DFT results

VMo2 [P21/m]
functional: HSE06
mean density of states in a window of roughly ±0.2 eV centred on E_F: 0.489 states/eV per atom

LaYBi [P4/nmm], (100) surface, 9.2 Å thick layer
functional: PBEsol
electron work function: 3.2 eV

In₄AlP₂Sb₃ [C2], (100) surface, 4.9 Å thick layer
functional: PET-MAD-S 1.6 (machine-learned potential)
γ_surf: 0.8 J/m^2

Ca₃MgO₁₂ [C2]
functional: PBEsol
ΔH_f: -1.5 eV per atom

Mg₂Ir₂Al [Immm], neutral vacant Mg site, relative to the pure elements, supercell of 30 atoms
functional: PBEsol
formation energy E_f: 3.3 eV

Sr₄SbAsBr₂ [I4̄m2]
functional: GLLB-SC
orientationally averaged effective hole mass (harmonic average): 0.726 m_e

LiSnBr₃ [R3c], (112̄0) surface, 14.4 Å thick layer
functional: PBEsol
γ_surf: 0.2 J/m^2

TaW₃S₆Se₂ [Pmm2], As replacing Se, 1/4 substitution
functional: GFN1-xTB (tight binding)
mean density of states in a window of roughly ±0.4 eV centred on E_F: 0.318 states/eV per atom

Mg₂YPd₄Sn [R3̄m], neutral vacant Mg site, 32-atom simulation cell
functional: r2SCAN
mean density of states in a window of roughly ±0.4 eV centred on E_F: 0.356 states/eV per atom

BiSO3F [P21/m], (010) surface, 7.1 Å film
functional: LDA
ionization potential: 6.3 eV

PtNiAl₂ [Fm3̄m], (110) surface, 10.5 Å thick layer
functional: vdW-DF-cx
electron work function: 4.9 eV

Hf₂Ti₄In₂C [I4/mmm], neutral In antisite on the Ti site, 36-atom simulation cell
functional: HISS
mean density of states in a window of roughly ±0.4 eV centred on E_F: 0.554 states/eV per atom

ZrTiTeSe₂S [P2/m]
functional: LDA
computed bandgap energy: 0.0 eV

BaCa₄Mg [P4/mmm], Sn replacing Mg, 1/4 substitution
functional: r2SCAN
ΔE_sub: -1.6 eV

LaSc₂Al₃ [P4/mmm]
functional: MACE-MPA-0 (machine-learned potential)
wavenumber of the lowest-lying optical phonon at the Brillouin zone centre (negative if imaginary): 93.46 cm-1

Ga₃Se₄ [P4̄3m], neutral C interstitial defect, in the selenium-rich limit, using a cell of 28 atoms
functional: HSE06
remark: doubtful: it includes the strain energy of another functional's geometry
formation energy E_f: 2.2 eV